Calculated properties

DFT (PBE) predicts that monoclinic Y2ScGaAlN5 (space group Cm) (remark: doubtful: it includes the strain energy of another functional's geometry) has an E_mix (ref. Y3GaAlN5 and Sc3GaAlN5, both Cm) of 22.96 meV/atom. r2SCAN+rVV10 gives monoclinic YSc2GaAlN5 (space group Cm) (remark: doubtful: it includes the strain energy of another functional's geometry) an E_mix (ref. Y3GaAlN5 and Sc3GaAlN5, both Cm) of 28.27 meV/atom.